First-principles data

With HSE06, we obtain for a 2D slab of CaTlSCl (bilayer, parallel stacking, Tl over Cl) a calculated lowest direct bandgap of 1.911 eV.
With HSE06+D3, we obtain for a 2D slab of germanium monophosphide (GeP) (bilayer, parallel stacking, P over P) a calculated lowest direct bandgap of 2.741 eV and a binding energy per unit area between the two layers of 0.139 J/m².
Calculations on a 2D slab of scandium sesquiselenide (Sc2Se3) (bilayer, parallel stacking, Se over Se) with N12-SX yield a calculated lowest direct bandgap of 2.814 eV.
Calculations on a sheet of SnHgSe2 (two layers, parallel, Se over Se) with r2SCAN+D3(BJ) (remark: doubtful: the gap is so narrow that the bands may be crossed or inverted) yield a calculated lowest direct bandgap of 0.104 eV.
With HSE12, we obtain for a 2D slab of GaTeSiAs (180°-twisted bilayer, Te-on-As stacking) a calculated lowest direct bandgap of 1.676 eV.
Calculations on a 2D slab of gallium monoselenide (GaSe) (double layer, interlayer rotation 180°, Se over a subsurface Se site) with r2SCAN+D4 yield a calculated lowest direct bandgap of 1.913 eV.
Calculations on a 2D slab of PbAt2 (bilayer, parallel stacking, At over Pb) with LDA yield a calculated lowest direct bandgap of 1.801 eV.
With HSE06+D3, we obtain for a 2D slab of Sb2S2Te (bilayer, parallel stacking, S over Te) a calculated lowest direct bandgap of 1.515 eV and a binding energy per unit area between the two layers of 0.218 J/m².